Crystal	Space group	Case	Theory	Remark	Formation enthalpy [eV]
Ba₂PoMnO₆	Fm3̄m	neutral polonium vacancy defect, supercell size: 40 atoms, reference: pure elements	r2SCAN	not the ground state	6.09